DFT results

Compound & Theory & Remark & Thermochemical threshold energy at 0 K [eV] \\
\hline
gas-phase dissociative ionization e⁻ + In(C5Me5)Me2 → InMe2⁺ + C5Me5 + 2 e⁻ & ωB97M-V//ωB97X-D3(BJ) & not checked against measurements & 8.12 \\
gas-phase dissociative electron attachment e⁻ + YHEt2 → YEt2 + H⁻ & r2SCAN-D4//ωB97X-D3(BJ) & not checked against measurements & 2.35 \\